Simulation summary

T-phase (P42/nmc) HfO<sub>2</sub> (110) film with 6 layers of metal ions and vacuum on both sides, indexed in a 3.6 × 3.6 × 5.2 Å basis, double-sided replacement of oxygen with NH, 1 per side per 26 Å² cell / one-shot HSE06 on r²SCAN+rVV10 orbitals and geometries (remark: not checked against measurements; the film left that phase as it relaxed, and what it became depends on the search; the bare film was held to its symmetry) / energy change from the bare film (per O replaced by NH, taking up NH3 and giving off H2O, negative if favorable) 0.015 eV
amorphous Ga-Zn oxide (Ga:Zn = 1:1), Ga atom (bonded to 4 O; 3.17 Å from the defect) at an O vacancy (charge +2; the missing O was bonded to 1 Ga and 2 Zn; nearest metals Ga at 1.8 Å, Zn at 2.1 Å, Zn at 2.2 Å, Ga at 3.2 Å and Zn at 3.5 Å) / LAK on r²SCAN geometries (remark: such values missed their lab check; a learned potential made the glass) / quadrupole coupling C_Q of ⁷¹Ga 31.1 MHz
the gas-phase dissociative electron attachment e⁻ + ZrH3 → ZrH2 + H⁻ / CCSD(T)//ωB97X-D3(BJ) (remark: not checked against measurements) / thermochemical threshold energy at 0 K 2.43 eV
the gas-phase dissociation SiH(NMe2) → SiH + NMe2 / r²SCAN-D4//ωB97X-D3(BJ) (remark: not checked against measurements) / bond dissociation energy at 0 K 3.86 eV
amorphous InGaZnO<sub>4</sub>, O atom (bonded to 2 In and 1 Zn; 2.94 Å from the defect) at an O vacancy (charge 0; the missing O was bonded to 1 In, 1 Ga and 2 Zn; nearest metals In at 1.7 Å, Ga at 1.7 Å, Zn at 2.4 Å, Zn at 2.8 Å and In at 3.6 Å) / HSE06 on r²SCAN geometries (remark: such values missed their lab check; a learned potential made the glass) / quadrupole coupling C_Q of ¹⁷O 4.11 MHz
reaction IrCl(CO)3(g) + 1/2 chd(g) → Ir(s) + 1/2 C6H6(g) + 3 CO(g) + HCl(g), chd: 1,3-cyclohexadiene / RPBE//rev-vdW-DF2 (remark: this method missed its lab check, putting depositions too far uphill) / electronic reaction energy 1.90 eV / reaction free energy with each gas at 1 bar (200 °C) -0.24 eV / reaction free energy with each gas at 1 bar (300 °C) -0.64 eV / reaction free energy with each gas at 1 bar (400 °C) -1.03 eV
RuO⁻ + H dissociation channel of isolated Ru(O)H⁻ / ωB97M-V//ωB97X-D3(BJ) (remark: not checked against measurements; a ground state's spin is unsure) / dissociation energy at 0 K 2.85 eV
α-quartz silicon dioxide, substitutional Cu impurity at the Si site, charge -2, spin 1/2, about C2 symmetry, nucleus: O with 1 Si at 1.56 Å and 1 Cu at 1.92 Å, 1.92 Å from the atom with the most spin, mean of 2 alike / HSE06 / isotropic ¹⁷O hyperfine coupling a -27.2 MHz / axial ¹⁷O hyperfine coupling b (A∥ = a + 2b) -6.84 MHz / quadrupole coupling eQVzz/h of ¹⁷O -3.28 MHz / field-gradient asymmetry η 0.55 / net spin on the atom (in its Voronoi cell) 0.035 electrons / net s spin on the atom (in its PAW sphere) 0.003 electrons
an isolated pair of neutral Li and B atoms, lowest electronic state found, relative to the separate atoms / scalar-relativistic PBE0 (remark: not checked against measurements) / interaction energy (0.05 Å apart) 3294.6 eV / interaction energy (0.07 Å apart) 2136.6 eV / interaction energy (0.1 Å apart) 1314.0 eV / interaction energy (0.125 Å apart) 954.3 eV / interaction energy (0.15 Å apart) 726.6 eV / interaction energy (0.2 Å apart) 457.7 eV
the reaction CH3CN* → CH2CN* + H* on Co(0001) / RPBE//rev-vdW-DF2 (remark: not checked against measurements) / reaction energy (each species adsorbed separately) 0.56 eV
ZnTe in F-43m, interstitial P, with the pure elements as reservoirs / HSE06 (remark: a lower state may be missing; not checked against measurements) / formation energy with Fermi level in mid gap 3.11 eV / most stable charge with Fermi level in mid gap -1 e / formation energy with Fermi level at valence band top (charge +1) 2.32 eV / formation energy with Fermi level at valence band top (charge -1) 4.27 eV
an isolated pair of neutral Zn and Ge atoms, lowest electronic state found, relative to the separate atoms / scalar-relativistic r²SCAN (remark: not checked against measurements) / interaction energy (0.25 Å apart) 9821.5 eV / interaction energy (0.3 Å apart) 6464.3 eV / interaction energy (0.35 Å apart) 4300.0 eV / interaction energy (0.4 Å apart) 2918.7 eV / interaction energy (0.45 Å apart) 2061.2 eV / interaction energy (0.5 Å apart) 1505.3 eV
amorphous indium gallium oxide with an atomic In:Ga ratio of 1:1, O atom (neighbours Ga at 1.91 Å (which has 5 O), In at 2.10 Å (4 O), In at 2.22 Å (6 O), In at 2.31 Å (6 O); 3.32 Å from the defect) at an O vacancy (charge +1; the missing O was bonded to 1 In and 2 Ga; nearest metals Ga at 1.7 Å, In at 1.9 Å, Ga at 2.6 Å, Ga at 3.3 Å and In at 3.4 Å) / LAK on r²SCAN geometries (remark: a learned potential made the glass; this form is never the stable one in HSE06) / net s spin on the atom (in its PAW sphere) 0.003 electrons / net p spin on the atom (in its PAW sphere) 0.053 electrons
SiCl3CH3 adsorbed on Si-terminated NiSi2(111) / rev-vdW-DF2 / zero-point energy change on adsorption 0.01 eV / net Bader charge on the adsorbate -0.04 e / work function change on adsorption (one adsorbate per 1.15 nm²) 0.03 eV / highest harmonic wavenumber of the adsorbate 3036 cm-1
carborundum in F-43m, #216, (110) antiphase boundary, rigidly shifted along the boundary plane from the ideal structure, periodicity 30 Å / HSE06 on r²SCAN geometries (remark: not checked against measurements) / computed band gap without the fault 2.227 eV
β-Si<sub>3</sub>N<sub>4</sub>(0001) substrate with reactive-site densities of 6.0 NH<sub>2</sub>/nm² and 6.0 NH/nm², reaction N-H* + SiMe3(NEt2) → N-SiMe3* + HNEt2 (first ligand exchange), surface cell area 1.50 nm² / r²SCAN+rVV10 / Bader charge of the reacting H atom at the transition state 0.48 e / Bader charge of the reacting Si atom at the transition state 2.95 e